Computed values

GGA-PBE run on rock-salt PbSe(110) surface in #225, d_slab = 13.1 Å (remark: doubtful: it includes the strain energy of another functional's geometry) finished: γ_surf = 0.3 J/m2
r²SCAN run on Cs3HF2(001) surface in #71, d_slab = 12.8 Å finished: γ_surf = 0.3 J/m2
WC run on CrCl3, two-dimensional (2D) nanosheet finished: VBM depth below vacuum = 6.5 eV
PET-OMAD-S (machine-learned potential) run on Ti2NCl in P-6m2 finished: softest optical mode frequency at q = 0 (negative if unstable) = 213.2 cm^-1
LDA run on SnPbS2(10-10) surface in #166, d_slab = 5.9 Å finished: VBM depth below vacuum = 4.7 eV
GGA-PBE run on CdZnTe2 in P3m1, (11-20) surface, 6.8 Å film finished: E_vac − E_CBM = 3.6 eV
PET-OMAD-S+D3(BJ) (machine-learned potential) run on NaCuCl2 in P3m1 finished: softest optical mode frequency at q = 0 (negative if unstable) = 24.76 cm^-1
PET-MAD-S 1.6 (machine-learned potential) run on Li4NH in I41/a, (110) surface, 5.1 Å film finished: γ_surf = 0.9 J/m2
PBE+D4 run on tolbachite (CuCl2) in #12 finished: magnetic moment = 0.3 Bohr magnetons per atom
GGA-PBE run on CuAgAs2S2 in #31, point defect V_Ag[0], 24-atom supercell, referenced to the pure elements finished: ΔE_f = 0.2 eV
LDA run on BiRuO3 in R3c, Pb substituting for Bi, 1 in 6 finished: N(E) within ~0.4 eV of E_F = 0.678 states/eV per atom
r²SCAN run on GeBiSbTe4 in #12 finished: formation energy per atom = 0.0 eV atom⁻¹
GGA-PBEsol run on Cu3Au-type Pb3Na finished: lattice parameter a = 4.850 Å; vs expt.: a = 4.884 Å (AuCu3 I type (L1_2))
LDA run on Mg2PCl(11-20) surface in #187, d_slab = 13.4 Å finished: calculated E_g (direct) = 1.153 eV
GGA-PBE run on Sn2CdZnO6 in #146 (remark: doubtful: it includes the strain energy of another functional's geometry) finished: enthalpy of mixing ΔH_mix from the R-3 end members CdSnO3 and ZnSnO3 = 8.991 meV/atom
SevenNet-l3i5 (machine-learned potential) run on Li2ClF(110) surface in #123, d_slab = 11.9 Å (remark: doubtful: the cells may differ in a second way, such as a distortion that only some of them made, so their differences needn't come from the stated change) finished: γ_surf = -0.1 J/m2
AM05 run on TaZr2C2N in #139, point defect V_N[0], 30-atom supercell, referenced to the pure elements (remark: doubtful: it includes the strain energy of another functional's geometry) finished: ΔE_f = 2.6 eV
GGA-PBE run on AlInCu(110) surface in #216, d_slab = 8.6 Å (remark: doubtful) finished: N(E) within ~0.2 eV of E_F = 0.501 states/eV per atom
HSE06@PBE run on MoWO6 in #26, two-dimensional (2D) nanosheet, 1 monolayer finished: calculated band gap = 2.8 eV
PBE+rVV10L run on MgP2TiS6 in #5, two-dimensional (2D) nanosheet, 2 ML (remark: not the ground state) finished: magnetic moment = 0.2 Bohr magnetons per atom
GGA-PBE run on In6N5P in #8, point defect Ge_In (site 4 of 6), 1-in-18 replacement finished: calculated HOMO-LUMO gap = 0.000 eV
GGA-PBE run on CoPtOSe(11-20) surface in #160, d_slab = 9.4 Å finished: N(E) within ~0.2 eV of E_F = 0.643 states/eV per atom
GGA-PBEsol run on Sc2InGaO6 in P-3m1, (10-10) surface, 5.8 Å film finished: γ_surf = 1.0 J/m2
GGA-PBEsol run on PdRuSi2(001) surface in #4, d_slab = 4.7 Å finished: γ_surf = 1.4 J/m2
GGA-PBE run on Pb2TiVO6 in P4/mmm finished: N(E) within ~0.4 eV of E_F = 0.258 states/eV per atom
GGA-PBE run on Ni3CoSi8 in #47, point defect V_Ni[0] (site 2 of 2), 24 atoms per supercell finished: N(E) within ~0.4 eV of E_F = 0.249 states/eV per atom
GGA-PBEsol run on Ge3SnSi2N8 in #6 finished: cell volume per atom = 12 Å3/atom
GGA-PBE run on Cu9NiPt2 in #123, point defect Mn_Cu (site 1 of 4), 5.56% Mn-doped finished: N(E) within ~0.4 eV of E_F = 0.404 states/eV per atom, spin polarization P close to the Fermi level = -1.99 %, cell spin magnetic moment = 4.307 μB, largest on-site spin moment = 3.577 μB
GGA-PBEsol run on ZnGeN2(11-20) surface in #156, d_slab = 6.4 Å finished: mean distance to the closest neighbouring atom = 1.839 Å, slab thickness between the outermost nuclei = 5.181 Å, shortest nearest-neighbor distance = 1.740 Å
optB88-vdW run on Ga2SeS in #156 finished: calculated width of the largest electronic gap close to E_F = 1.095 eV, calculated HOMO-LUMO gap = 1.095 eV
GGA-PBE run on SnSiO4(010) surface in #65, d_slab = 6.4 Å (remark: doubtful: it includes the strain energy of another functional's geometry) finished: γ_surf = 0.8 J/m2
WC run on rutile MnF2 in P42/mnm, (001) surface, 8.3 Å film (remark: not the ground state) finished: largest on-site spin moment = 4.479 μB